- Ge(111), with one H on each top Ge atom, etch step (*Ge)GeH(OH)2 + HCl(g) → *GeH + GeHCl(OH)2(g) (HCl breaking the last Ge-Ge back bond), 1.25 nm² cell: r2SCAN+rVV10 length of the new Ge-H bond in the product 1.54 Å